Calculated properties

Crystal  Space group  Case  Functional  Result  measured
MoVS2Se2  P3m1  -  LDA  electronic density of states near the Fermi level (within about 0.4 eV) 0.334 states/eV per atom; spin polarization near E<sub>F</sub> -15.30 %; maximum site-projected spin moment 0.831 μB  -
rutile SnO2  P42/mnm  (110) surface, 10.1 Å film  PBEsol  calculated band-gap energy 0.79 eV  bulk SnO2 (P42/mnm): band gap = 3.6 eV (bulk)